Simulation summary

Compound, Space group, Case, Theory, Remark, Result
monoclinic ZrO₂, -, "point defect Cr_Zr, charge 0, spin 1, about C1 symmetry, nucleus: O with 1 Cr at 1.88 Å and 2 Zr at 2.08 Å, 1.88 Å from the atom with the most spin", DD-PBE0 on HSE06 geometries, -, ¹⁷O A_iso 1.02 MHz; anisotropic part b of the ¹⁷O hyperfine interaction (A∥ = a_iso + 2b) 3.92 MHz; ¹⁷O quadrupolar coupling constant CQ -3.45 MHz; spin-up minus spin-down electron count in the atom's Voronoi cell 0.021 electrons
"Zn at the Mo/TiN coincidence phase boundary, (110) plane of Mo against the N-terminated (111) plane of TiN", -, "Γ = 1/0.98 atoms/nm², 14:13 interface supercell, twisted by 0.8°, TiN lattice strained 0.2% and -2.7%", r²SCAN, "this method missed its lab check; an idealized interface, with no sites tried inside the TiN; the fracture surfaces are metastable", "Rice-Wang change in cleavage work per impurity atom (negative when embrittling), impurity left on the TiN side of the cleaved interface -1.10 eV; solute-induced change in the work of separation per unit area, with the solute left on the TiN fracture surface -0.18 J/m2"
"N_O substitutional defect near the SiO₂/GaN interface, polar-face model", -, "depth 2.6 Å in a-SiO₂ from interface 2 with the N face (0001̄) of GaN, site with 2 Si neighbours", HSE06, one site in one model; this method missed its lab check, "trap energy ET − EV for the 0/-1 transition, with respect to the a-SiO₂ valence band 3.18 eV; E_CBM(a-SiO₂) − ε(0/-1) 4.29 eV"
h-BN, -, "Al_B–N_B center, at the measured lattice, charge -1, spin 1/2, about C1 symmetry, nucleus: B with 3 N at 1.48 to 1.50 Å, with the most spin", r²SCAN on HSE06 geometries, "this charge is never the stable one; a lower, rearranged state exists; in a test radical the isotropic part was over 25% off the all-electron value", isotropic ¹¹B hyperfine coupling constant 60.7 MHz; dipolar hyperfine coupling T of ¹¹B (A∥ = a_iso + 2T) 20.6 MHz
sphalerite (ZnS), -, point defect Siᵢ, r²SCAN, the guest may have taken a host atom's site; this charge state isn't settled, "net atomic charge of Si from Bader analysis, defect charge state +4 2.68 e; net atomic charge of Si from Bader analysis, defect charge state +2 1.75 e; net atomic charge of Si from Bader analysis, defect charge state -2 0.37 e"
RhAl, Pm3̄m, "dissolved Sc, Δμi ≤ 0 and vacancy E_f ≥ 0 as the only bounds on the rich limits, no limits from other compounds", RPBE on r²SCAN geometries, the same calculation in r2SCAN missed its lab check; may not be converged with the cell's size; this route is in doubt, "equilibrium activation energy for diffusion by the Rh vacancy mechanism, relative to its most stable site (Rh-rich limit) 8.60 eV; Al-rich equilibrium activation enthalpy of diffusion via V_Rh, with its most stable site as the zero of energy 3.84 eV"
WC, P6̄m2, "WC-type crystal, [21̄1̄0] compressive loading, cell otherwise free to relax", PBEsol, -, true compressive stress at 0.8% compression 5.19 GPa; true compressive stress at 2% compression 13.6 GPa; true compressive stress at 4% compression 29.4 GPa; true compressive stress at 6% compression 47.5 GPa; true compressive stress at 8% compression 68.6 GPa; true compressive stress at 10% compression 92.4 GPa
bare Cu₂O (111) substrate, -, "C atom (bonded to 2 H, O and C) of intact adsorbed EtOH, adsorbed at an areal density of 0.81/nm²", r²SCAN ΔSCF on r²SCAN+rVV10 geometries, "not checked against measurements; another termination may be more stable; the surface is metastable, as it has a lower form; includes a rearrangement of the slab", "initial-state part of the C 1s shift (relative to C bonded to 2 H, O and C in gaseous EtOH) 1.58 eV"
isolated Co adatom on Ru(0001) whose top layer contains Mo at a fraction of 1/4, -, -, transition-state theory on PBEsol with r²SCAN+rVV10's prefactor, not checked against measurements; the added element's arrangement is assumed, "surface-diffusion hop rate per path, lowest-barrier direction, 25 °C 880000 s⁻¹; surface-diffusion hop rate per path, lowest-barrier direction, 100 °C 1.8e+07 s⁻¹; surface-diffusion hop rate per path, lowest-barrier direction, 250 °C 5.6e+08 s⁻¹; surface-diffusion hop rate per path, lowest-barrier direction, 400 °C 3.8e+09 s⁻¹"
(101) facet of SiO₂ in the α-cristobalite phase capped with 4.9 OCH₃ per nm², -, "C atom (in CH3; bonded to 3 H, and to C of the surface) of reacted InMe3 (split into C2H6In (on O) and C2H6 (with CH3 from the slab, with no bond to the surface)), adsorbed at an areal density of 0.61/nm²", r²SCAN on r²SCAN+rVV10 geometries, other products may be lower, Bader charge on C in the ground state -0.05 e; atoms-in-molecules (AIM) charge on C with the core vacancy present and its charge counted -1.13 e; increase in the adsorbate's Bader electron population with the core hole (an overestimate of the charge transfer) 0.63
amorphous In-Zn oxide (In:Zn = 1:1), -, "O atom (bonded to 1 In and 3 Zn; 3.26 Å from the defect) at an O vacancy (charge +2; the missing O was bonded to 4 In; nearest metals In at 2.2 Å, In at 2.3 Å, In at 2.4 Å, In at 2.8 Å and Zn at 3.2 Å)", r²SCAN, "such values missed their lab check; a learned potential made the glass; the sign means little, as η is near 1", electric quadrupole coupling constant C_Q of the O-17 nucleus -2.10 MHz; EFG asymmetry parameter η 0.95
non-crystalline In-Ga oxide of metal composition In:Ga = 2:1, -, "In atom (neighbours O at 2.09, 2.14, 2.17, 2.20 and 2.36 Å; H at 1.95 Å; nearest metal Ga at 3.06 Å; 1.95 Å from the defect) at an O vacancy holding one H (charge +1; as H on metal; the missing O was bonded to 4 In; nearest metals In at 2.2 Å, In at 2.2 Å, In at 2.5 Å, In at 2.6 Å and Ga at 3.6 Å)", HSE06 ΔSCF on r²SCAN geometries, "not checked against measurements; a learned potential made the glass; without the cell's charged background, about 0.2 eV higher per unit of positive charge", ΔBE(In 3d) relative to the In mean in the defect-free film 0.23 eV
the reaction cyclo[CH(SiH)CHCHCHCH]* → (Cp)* + SiH* on Si/Ti-terminated Ti5Si3(0001), -, -, r²SCAN+rVV10//rev-vdW-DF2, "not checked against measurements; run without spin, with rev-vdW-DF2's change with spin added; the program warned about an electronic state", reaction energy for separately adsorbed reactants and products -1.09 eV
non-crystalline Ga-Zn oxide of metal composition Ga:Zn = 2:1, -, "O atom (neighbours Ga at 1.80 Å (which has 4 O), Ga at 1.91 Å (5 O), Ga at 1.96 Å (4 O); 2.47 Å from the defect) at an O vacancy holding two H (charge 0; as two H on metals; the missing O was bonded to 2 Ga and 1 Zn; nearest metals Ga at 1.7 Å, Zn at 1.8 Å, Ga at 2.1 Å, Ga at 3.0 Å and Ga at 3.3 Å)", r²SCAN ΔSCF, not checked against measurements; a learned potential made the glass, ΔBE(O 1s) relative to the O mean in the defect-free film -0.17 eV
TiAl3 (titanium trialuminide), "I4/mmm, no. 139", "K atom occupying a Ti lattice site, rich limits set by the pure elements or spontaneous vacancies, ignoring other compounds", RPBE on r²SCAN geometries, not checked against measurements, "defect formation energy of dissolved K, Ti-rich chemical potentials, bulk K reference 5.20 eV; defect formation energy of dissolved K, Al-rich chemical potentials, bulk K reference 3.65 eV"
non-crystalline In-Zn oxide of metal composition In:Zn = 1:2, -, "O atom (bonded to 2 In and 2 Zn; to 1 In and 3 Zn without the defect; 3.59 Å from the defect) at interstitial H (charge -1; as a hydroxyl; nearest metals Zn at 2.5 Å, Zn at 2.6 Å, Zn at 2.7 Å, Zn at 2.8 Å and Zn at 2.9 Å)", HSE06 on r²SCAN geometries, "such values missed their lab check; a learned potential made the glass; it may ionize in a larger cell; metals trap two of the electrons, and in HSE06 such forms are almost never as stable as charge +1; includes a lasting rearrangement of the glass", electric quadrupole coupling constant C_Q of the O-17 nucleus 1.47 MHz
W adatom at a close-packed Nb(110) step, -, -, r²SCAN+rVV10, "this method missed its lab check on barriers; the adatom is metastable, as it's lower once it enters or rearranges the surface; the program warned about an electronic state; the slab's magnetism may be an artefact", "hop barrier on the terrace at the top of the step 0.490 eV; descent saddle-point energy for the hop mechanism, relative to the upper-edge adsorption site 2.007 eV; EES (hopping), descent saddle relative to terrace saddle 1.307 eV; Ea for step descent by exchange (initial state at the upper step edge) 0.069 eV; ES barrier for descent by exchange, E_saddle(step) − E_saddle(terrace) -0.631 eV"
monoclinic Ga₂O₃, -, "Fe_Ga–Li_Ga center, charge -1, spin 2, on the Ga site with 4 O at a mean 1.84 Å and the Ga site with 6 O at a mean 2.00 Å, about C1 symmetry, nucleus: O with 1 Fe at 1.70 Å, 1 Ga at 2.03 Å and 1 Li at 2.09 Å, 1.7 Å from the atom with the most spin", DD-PBE0 on HSE06 geometries, -, ¹⁷O A_iso -8.98 MHz; anisotropic part b of the ¹⁷O hyperfine interaction (A∥ = a_iso + 2b) 12.9 MHz; ¹⁷O quadrupolar coupling constant CQ -7.94 MHz; spin-up minus spin-down electron count in the atom's Voronoi cell 0.059 electrons
wet-etch reaction in which aqueous OH⁻ breaks the Si-Si bond of silicon modeled as a Si(SiH₃)₂(OH)-SiH₃ cluster, -, "4 extra explicit H2O, [etchant] = 1 M, associative pathway", ωB97M-V/SMD//B3LYP-D4, this method missed its lab check, "maximum Gibbs energy rise from the reactants or any minimum to a later transition state at 25 °C 38.9 kJ/mol; log10 of the Eyring rate constant per bond (s⁻¹) at 25 °C and 1 M etchant 6.0; common logarithm of the per-bond second-order rate constant k2 in L mol⁻¹ s⁻¹ (Eyring theory, 25 °C, infinite dilution) 8.6"
diamond cubic Si, Fd3̄m, "Se_Si–Hᵢ center, charge 0, spin 1/2, about C3v symmetry, nucleus: Si with 3 Si at 2.34 to 2.35 Å and 1 Se at 2.45 Å, with the most spin, mean of 3 alike", DD-PBE0 on HSE06 geometries, the cell is far too small for this state, spin-up minus spin-down electron count in the atom's Voronoi cell 0.077 electrons
homogeneous gas-phase protolytic reaction between RuOF₄ and HI producing RuOF₃I and HF, -, -, r²SCAN-D4//ωB97X-D3(BJ), "the same calculation in ωB97M-V missed its lab check on activation energies; part of the path wasn't followed, so the barrier may be higher", ΔH‡(298 K) relative to separated reactants on the singlet surface 25.6 kJ/mol
the gas-phase oxidative addition RhCl3 + HF → RhHCl3F, -, -, PBE0-D3(BJ)//ωB97X-D3(BJ), "the same calculation in ωB97M-V missed its lab check on activation energies; a ground state's spin is unsure; part of the path wasn't followed, so the barrier may be higher", activation enthalpy at 298 K relative to the separated reactants on the triplet surface 147.4 kJ/mol
amorphous HfO₂ surface carrying 6.7 × 10¹⁴ OH/cm², -, "band of the Hf-Cl stretch of Cl bonded to Hf (mixed with the antisymmetric Hf-O stretch of OH bonded to two Hf; the higher in wavenumber of 2 such; one mode per cell) at the reacting site after the step O-HfCl3* + H2O → O-HfCl2(OH)* + HCl (earlier: HfCl4 binds at O-H and loses Cl as HCl), 1.2 nm² supercell", PBEsol, "such values missed their lab check in r2SCAN+rVV10; one small patch, and a learned potential made the glass; the product may have lower forms; less sure, as it couples to atoms that were held", vibrational frequency in the harmonic approximation 355 cm^-1
"Hf₀.₅Zr₀.₅O₂ (T phase, P42/nmc symmetry)", -, "epitaxially strained to the (101) plane of the polar phase at +2% biaxial strain, in its own lowest-energy orientation, single Hf₁₆Zr₁₆O₆₄ SQS", PBEsol, "the same calculation in r2SCAN+rVV10 missed its lab check; the tetragonal cell is distorted, and is tetragonal only on average", energy relative to the polar orthorhombic Pca2_1 film 33.1 meV per formula unit